Simulation summary

Within RPBE//rev-vdW-DF2, CH2C(CH2)NH2 adsorbed on Ni-terminated δ-Ni2Si(100) (axes b < a < c) (remark: the same calculation in rev-vdW-DF2 missed its lab check) is found to have a formation energy (against CH4(g), NH3(g) and H2(g)) of 3.34 eV. Within r2SCAN+rVV10, one HCl molecule in threefold-coordinated (sp²) amorphous BN (at one cell's lowest site, centred 2.8 Å from the nearest atom of the undisturbed glass, closest contact H to N 2.34 Å) (remark: not checked against measurements; the glass is a bond-switching model; for the intact gas, which may also react with the glass) is found to have a solution energy (from the free gas, negative if bound) of -0.22 eV and a zero-point correction to the solution energy of 0.06 eV. the gas-phase reaction GeF4 + NH3 → GeF3(NH2) + HF was studied in transition-state theory on ωB97M(2)//PBE0-D3(BJ) (remark: not checked against measurements; the barrier from the reactants' complex may be much higher), where its log10 of the rate per molecule in s⁻¹ under 100 Pa of the co-reactant (200 °C) equals -1.9, its log10 of the rate per molecule in s⁻¹ under 100 Pa of the co-reactant (300 °C) equals -1.1 and its log10 of the rate per molecule in s⁻¹ under 100 Pa of the co-reactant (400 °C) equals -0.4. An In atom (bonded to 5 O; 3.76 Å from the defect) at interstitial H (charge -1; as H on metal; nearest metals In at 1.8 Å, In at 2.1 Å, Zn at 2.5 Å, Ga at 2.5 Å and Zn at 3.2 Å) in In-Ga-Zn oxide (amorphous, 4:2:3 metal atomic ratio) was studied in r²SCAN (remark: such values missed their lab check, which had only other elements; a learned potential made the glass; usually not the lowest form at this charge), where its quadrupole coupling C_Q of ¹¹⁵In equals 154 MHz and its field-gradient asymmetry η equals 0.13. Within PBEsol Born charges, the cell's unreacted O-H bonds (17, held in place) around the step O-H* + SiMe2(NMe2)2 → O-SiMe2(NMe2)* + HNMe2 on hydroxylated alpha-Al2O3 (0001) carrying 15.3 × 10¹⁴ bridging OH/cm² (1.4 nm² cell) (remark: not checked against measurements; rough, from few k-points) is found to have a summed infrared intensity of their stretches (before the step, field normal to the surface) of 97 km/mol. an extra Ru atom in amorphous Al2SiO5 (mean over cells' lowest sites) was studied in PBEsol on r2SCAN geometries (remark: not checked against measurements; a learned potential made the glass), where its transition level above valence band (0/-1) equals 3.28 eV. C2H5/Co(0001) (0.85 nm² cell) was studied in rev-vdW-DF2 (remark: not checked against measurements), where its mean formation energy per adsorbate (1.2 per nm², against CH4(g) and H2(g)) equals 1.00 eV, its mean formation energy per adsorbate (2.4 per nm², against CH4(g) and H2(g)) equals 1.03 eV, its mean formation energy per adsorbate (3.5 per nm², against CH4(g) and H2(g)) equals 1.05 eV, its mean formation energy per adsorbate (4.7 per nm², against CH4(g) and H2(g)) equals 1.07 eV, its mean formation energy per adsorbate (5.9 per nm², against CH4(g) and H2(g)) equals 1.22 eV and its mean formation energy per adsorbate (8.2 per nm², against CH4(g) and H2(g)) equals 1.51 eV. Within rev-vdW-DF2//r2SCAN+rVV10, the etch step Cl2(g) → Cl (on a further Si) + Cl (on its neighbour Si), with the surface's Si-Si and Si-Si and Si-H parted (the first reaction of Cl2 near the Si-Si back bond of (*Si)3SiH) on Si(111) with one H bonded to every outermost Si atom (1.15 nm² cell) (remark: not checked against measurements) is found to have an adsorption energy before reaction (negative if bound) of -0.25 eV and a reaction energy (from the separated reactants to the product) of -1.00 eV.